First-principles data

r2SCAN gives a Zn atom (bonded to 5 O; to 4 O without the defect; 3.64 Å from the defect) at an O vacancy holding one H (charge +1; as H on metal; the missing O was bonded to 2 In and 2 Zn; nearest metals Zn at 1.8 Å, In at 2.2 Å, In at 2.4 Å, Zn at 2.6 Å and Zn at 3.0 Å) in amorphous In-Zn-O with In:Zn = 1:3 (remark: not checked against measurements; a learned potential made the glass; without the cell's charged background, about 0.2 eV higher per unit of positive charge; with the core hole its sign may differ) a ΔE_B(Zn 1s, initial state) with respect to the pristine-film Zn average of -0.05 eV and a defect-induced initial-state shift in the Zn 1s binding energy of the same atom of -0.07 eV.
r2SCAN gives a Zn atom (bonded to 4 O; 3.76 Å from the defect) at an O vacancy holding one H (charge -1; as H on metal; the missing O was bonded to 2 In, 1 Ga and 1 Zn; nearest metals Zn at 1.8 Å, In at 1.8 Å, Ga at 1.9 Å, In at 2.7 Å and Ga at 3.3 Å) in a-InGaZnO4 model prepared by cooling at 270 K/ps (remark: not checked against measurements; a learned potential made the glass; it may ionize in a larger cell; metals trap two of the electrons, and in HSE06 such forms are almost never as stable as charge +1; includes a lasting rearrangement of the glass; without the cell's charged background, about 0.2 eV higher per unit of positive charge; with the core hole its sign may differ) a ΔE_B(Zn 1s, initial state) with respect to the pristine-film Zn average of 0.01 eV and a defect-induced initial-state shift in the Zn 1s binding energy of the same atom of -0.29 eV.
r2SCAN gives a Zn atom (bonded to 4 O; 2.41 Å from the defect) at an O vacancy (charge +2; the missing O was bonded to 2 In and 2 Zn; nearest metals In at 2.0 Å, Zn at 2.4 Å, In at 2.5 Å, Zn at 3.2 Å and Zn at 3.3 Å) in amorphous In-Ga-Zn oxide (In:Ga:Zn = 1:1:2) (remark: not checked against measurements; a learned potential made the glass; includes a lasting rearrangement of the glass; without the cell's charged background, about 0.2 eV higher per unit of positive charge; with the core hole its sign may differ) a ΔE_B(Zn 1s, initial state) with respect to the pristine-film Zn average of 0.55 eV and a defect-induced initial-state shift in the Zn 1s binding energy of the same atom of 0.54 eV.
r2SCAN gives a Zn atom (bonded to 4 O; 3.56 Å from the defect) at interstitial H (charge -1; as a hydroxyl; nearest metals Zn at 2.4 Å, Zn at 2.5 Å, In at 2.7 Å, Zn at 2.9 Å and Zn at 3.3 Å) in a-In–Ga–Zn–O with cation ratio In:Ga:Zn = 5:1:6 (remark: not checked against measurements; a learned potential made the glass; it may ionize in a larger cell; metals trap two of the electrons, and in HSE06 such forms are almost never as stable as charge +1; without the cell's charged background, about 0.2 eV higher per unit of positive charge; with the core hole its sign may differ) a ΔE_B(Zn 1s, initial state) with respect to the pristine-film Zn average of 0.30 eV and a defect-induced initial-state shift in the Zn 1s binding energy of the same atom of 0.23 eV.
r2SCAN predicts that a Zn atom (with a share of the trapped electrons; neighbours O at 1.95, 1.96 and 2.37 Å; nearest metal Zn at 2.58 Å; 3.72 Å from the defect) at an O vacancy holding one H (charge -1; as H on metal; the missing O was bonded to 2 Ga and 2 Zn; nearest metals Ga at 1.8 Å, Ga at 2.2 Å, Zn at 2.4 Å, Zn at 2.6 Å and Zn at 2.9 Å) in a-In–Ga–Zn–O with cation ratio In:Ga:Zn = 1:3:6 (remark: not checked against measurements; a learned potential made the glass; metals trap two of the electrons, and in HSE06 such forms are almost never as stable as charge +1; without the cell's charged background, about 0.2 eV higher per unit of positive charge; with the core hole its sign may differ) has a ΔE_B(Zn 1s, initial state) with respect to the pristine-film Zn average of 0.79 eV and a defect-induced initial-state shift in the Zn 1s binding energy of the same atom of 0.66 eV.
r2SCAN predicts that a Zn atom (bonded to 4 O; 3.13 Å from the defect) at interstitial H (charge -1; as a hydroxyl; nearest metals Zn at 2.3 Å, Zn at 2.6 Å, Zn at 2.6 Å, Zn at 2.6 Å and Zn at 2.7 Å) in amorphous In-Zn oxide (In:Zn = 1:2) (remark: not checked against measurements; a learned potential made the glass; it may ionize in a larger cell; metals trap two of the electrons, and in HSE06 such forms are almost never as stable as charge +1; without the cell's charged background, about 0.2 eV higher per unit of positive charge; with the core hole its sign may differ) has a ΔE_B(Zn 1s, initial state) with respect to the pristine-film Zn average of -0.03 eV and a defect-induced initial-state shift in the Zn 1s binding energy of the same atom of 0.08 eV.
r2SCAN predicts that a Zn atom (bonded to 4 O; 3.37 Å from the defect) at an O vacancy holding one H (charge -1; as H on metal; the missing O was bonded to 1 In and 3 Zn; nearest metals Zn at 1.8 Å, Zn at 2.1 Å, In at 2.2 Å, Zn at 2.4 Å and Zn at 3.3 Å) in amorphous In-Zn-O with In:Zn = 1:1 (remark: not checked against measurements; a learned potential made the glass; it may ionize in a larger cell; metals trap two of the electrons, and in HSE06 such forms are almost never as stable as charge +1; without the cell's charged background, about 0.2 eV higher per unit of positive charge; with the core hole its sign may differ) has a ΔE_B(Zn 1s, initial state) with respect to the pristine-film Zn average of -0.53 eV and a defect-induced initial-state shift in the Zn 1s binding energy of the same atom of -0.03 eV.
r2SCAN predicts that a Zn atom (bonded to 4 O; 3.44 Å from the defect) at an O vacancy holding one H (charge -1; as H on metal; the missing O was bonded to 4 Zn; nearest metals Zn at 1.4 Å, Zn at 1.6 Å, Zn at 1.8 Å, Zn at 2.2 Å and Zn at 3.6 Å) in amorphous Ga-Zn-O with Ga:Zn = 1:5 (remark: not checked against measurements; a learned potential made the glass; metals trap two of the electrons, and in HSE06 such forms are almost never as stable as charge +1; without the cell's charged background, about 0.2 eV higher per unit of positive charge; with the core hole its sign may differ) has a ΔE_B(Zn 1s, initial state) with respect to the pristine-film Zn average of 0.34 eV and a defect-induced initial-state shift in the Zn 1s binding energy of the same atom of 0.03 eV.
r2SCAN predicts that a Zn atom (bonded to 4 O; 3.47 Å from the defect) at an O vacancy holding two H (charge 0; as two H on metals; the missing O was bonded to 2 In and 2 Zn; nearest metals In at 2.2 Å, In at 2.2 Å, Zn at 2.6 Å, Zn at 3.1 Å and In at 3.7 Å) in a-In–Ga–Zn–O with cation ratio In:Ga:Zn = 2:1:2 (remark: not checked against measurements; a learned potential made the glass; with the core hole its sign may differ) has a ΔE_B(Zn 1s, initial state) with respect to the pristine-film Zn average of -0.60 eV and a defect-induced initial-state shift in the Zn 1s binding energy of the same atom of -0.04 eV.
r2SCAN predicts that a Zn atom (bonded to 4 O; 2.94 Å from the defect) at an O vacancy holding one H (charge +1; as H on metal; the missing O was bonded to 1 Ga and 2 Zn; nearest metals Ga at 1.8 Å, Zn at 2.0 Å, Zn at 2.3 Å, Zn at 2.9 Å and Zn at 3.2 Å) in a-In–Ga–Zn–O with cation ratio In:Ga:Zn = 5:1:3 (remark: not checked against measurements; a learned potential made the glass; without the cell's charged background, about 0.2 eV higher per unit of positive charge; with the core hole its sign may differ) has a ΔE_B(Zn 1s, initial state) with respect to the pristine-film Zn average of 0.49 eV and a defect-induced initial-state shift in the Zn 1s binding energy of the same atom of 0.08 eV.
r2SCAN gives a Zn atom (bonded to 4 O; 3.82 Å from the defect) at an O vacancy holding one H (charge +1; as H on metal; the missing O was bonded to 3 In and 1 Ga; nearest metals Ga at 1.7 Å, In at 2.3 Å, In at 2.6 Å, In at 2.7 Å and In at 3.3 Å) in amorphous In-Ga-Zn oxide (In:Ga:Zn = 3:1:1) (remark: not checked against measurements; a learned potential made the glass; without the cell's charged background, about 0.2 eV higher per unit of positive charge; with the core hole its sign may differ) a ΔE_B(Zn 1s, initial state) with respect to the pristine-film Zn average of 0.04 eV and a defect-induced initial-state shift in the Zn 1s binding energy of the same atom of -0.09 eV.
r2SCAN gives a Zn atom (bonded to 5 O; to 4 O without the defect; 3.61 Å from the defect) at interstitial H (charge -1; as a hydroxyl; nearest metals Ga at 2.5 Å, Zn at 2.7 Å, In at 2.8 Å, Ga at 3.4 Å and Zn at 3.6 Å) in a-In–Ga–Zn–O with cation ratio In:Ga:Zn = 1:1:4 (remark: not checked against measurements; a learned potential made the glass; metals trap two of the electrons, and in HSE06 such forms are almost never as stable as charge +1; includes a lasting rearrangement of the glass; without the cell's charged background, about 0.2 eV higher per unit of positive charge; with the core hole its sign may differ) a ΔE_B(Zn 1s, initial state) with respect to the pristine-film Zn average of -0.68 eV and a defect-induced initial-state shift in the Zn 1s binding energy of the same atom of -0.98 eV.